Q: What does r2SCAN meta-GGA give for Pt₈Ni₁₃Si₂B₆ (space group Fm3̄m)?
A: The shear modulus is 63 GPa and the Young's modulus is 176 GPa.

Task: estimate the r2SCAN+rVV10 result for AuCa₂N (space group Cmcm).
Answer: shear modulus 36 GPa and Young's modulus 92 GPa

Task: estimate the r2SCAN meta-GGA result for Ge7Si (space group R3m).
Answer: shear modulus 57 GPa and Young's modulus 137 GPa

Task: estimate the r2SCAN meta-GGA result for ScHf4N5 (space group I4/m).
Answer: shear modulus 179 GPa and Young's modulus 439 GPa

Task: estimate the r2SCAN meta-GGA result for La11CuNb4O28 (space group P1).
Answer: shear modulus 55 GPa and Young's modulus 143 GPa

Task: estimate the r2SCAN+rVV10 result for Hf2Ni2SnGe (space group P-4m2).
Answer: shear modulus 91 GPa and Young's modulus 227 GPa

Task: estimate the r2SCAN+rVV10 result for Bi4TeSe5 (space group P2/m).
Answer: shear modulus 20 GPa and Young's modulus 50 GPa

Task: estimate the DFT (PBEsol) result for L12 Al₃Hf.
Answer: shear modulus 68 GPa and Young's modulus 169 GPa